{"formula": "outward S diffusion at Si-terminated C54 TiSi₂(111)", "case": "cell axes ordered a < b < c, 1.5 S/nm², subsurface (0–2.15 Å) → surface, most stable sites", "xc": "RPBE + harmonic transition-state theory on rescaled rev-vdW-DF2 geometries and vibrations", "remark": "not checked against measurements; the clean surface is partly reconstructed; a host atom moved far off its site; metastable, as a structure with a displaced host atom lies lower; the saddle leads to a state with a displaced host atom", "log₁₀(k/s⁻¹) at 200 °C": 9.9, "log₁₀(k/s⁻¹) at 300 °C": 10.4, "log₁₀(k/s⁻¹) at 400 °C": 10.7}